Computed values

amorphous indium gallium oxide with an atomic In:Ga ratio of 1:5, O atom (neighbours Ga at 1.84 Å (which has 4 O), Ga at 1.98 Å (3 O), In at 2.22 Å (6 O); 3.14 Å from the defect) at an O vacancy (charge 0; the missing O was bonded to 1 In and 2 Ga; nearest metals In at 1.8 Å, Ga at 1.8 Å, Ga at 3.0 Å, Ga at 3.1 Å and Ga at 3.5 Å) | r²SCAN with a full core hole (remark: such values missed their lab check; a learned potential made the glass) | O K-edge absorption onset shift relative to the same atom without the defect: -0.71 eV | E$_{centroid}$(with defect) − E$_{centroid}$(without defect) for the same atom's O K-edge absorption: 0.03 eV